Ba3 Pd1 Sr1 in Pm-3m | DFT-r2SCAN | small-sphere absorption in water over the 400–700 nm range 42 μm²/μm³ | small-sphere absorption in water over the 700–1350 nm range 9.1 μm²/μm³
Ce3GaBr3 in Pm-3m | r2SCAN+rVV10 | small-sphere absorption in water over the 400–700 nm range 30 μm²/μm³ | small-sphere absorption in water over the 700–1350 nm range 9.6 μm²/μm³